Calculated properties

r2SCAN+D3(BJ) predicts that C2N2H5Cl in Cmc21 (remark: doubtful) has a harmonic average of the effective mass of holes over crystal directions of 5.546 m₀.
DFT-PBEsol predicts that monoclinic InAlTe₃(100) in #14 (12.4 Å thick layer) has an E_vac − E_CBM of 4.51 eV.
PET-OMAD-S (machine-learned potential) gives monoclinic Ta₃Mo₃C₅N in #3 a mean atomic volume of 10.6 Å³ per atom.
hybrid DFT (HSE06) predicts that the (001) surface of Pb2SSe in I41/amd (9.0 Å film) has a surface formation energy of 0.24 J/m2.
MACE-MPA-0 (machine-learned potential) predicts that W4MnCr7Ge2Si2 in Fmm2 has an isotropic shear modulus μ (Hill approximation) of 81.28 GPa, an isotropic Young's modulus in the Voigt–Reuss–Hill (VRH) scheme of 210.0 GPa, a maximum phonon frequency at Γ (simulation cell) of 269.3 cm-1, a mixing energy relative to W₂Mn₄GeSi and W₂Cr₄GeSi in the P4/mmm structure of -2.095 meV/atom, a Voigt-Reuss-Hill Poisson ratio ν_VRH of 0.292 and a polycrystalline longitudinal sound velocity of 5.080 km s⁻¹.
HSE12s gives monoclinic CsCu₂Cl₂I in #11 a calculated energy band gap of 3.79 eV.
DFT-PBEsol gives rhombohedral FrLuS₂(112̄0) in #166 (4.0 Å thick layer) a calculated lowest direct bandgap of 2.782 eV.
DFT-PBEsol gives a neutral Cs-site vacancy in tetragonal CsNi₂F₆ in #141 (cell size N_atoms = 36) an average DOS within approximately ±0.4 eV of the Fermi level of 0.369 states/eV per atom, a near-E_F spin polarization of 12.72 %, a total magnetization of the cell of 11 μ_B and a maximum spin magnetic moment on a single atom of 1.151 μ_B.